DFT results

Crystal & Space group & Functional & N(E_F) [per eV per atom] \\
\hline
Dy2Al3Ge4 & Cmce & r2SCAN & 0.23 \\
Sn2PdBaSi & I4mm, #107 & r2SCAN & 0.32 \\
Y6Sb2PTe3 & C2/m, #12 & r²SCAN+rVV10 & 0.32 \\
Ca2Rh3As & R-3m & r2SCAN & 0.48 \\
IrRhHf2 & Pmmn, #59 & r2SCAN & 0.66 \\
Ni3O5B & P2/m, #10 & r²SCAN+U & 0.26 \\
Nb2S & P4/nmm, #129 & r²SCAN+rVV10 & 0.68 \\
RhCoZrMg & F-43m, #216 & r2SCAN & 0.39 \\
ZnAgZr & P-6m2, #187 & r2SCAN & 0.58 \\
Y3Pt2Au & Cmmm & r2SCAN & 0.59 \\
MoCrPt14 & P4/mmm & r2SCAN & 1.00 \\
Mn3La4Sb8 & I-42m, #121 & r²SCAN+rVV10 & 0.29 \\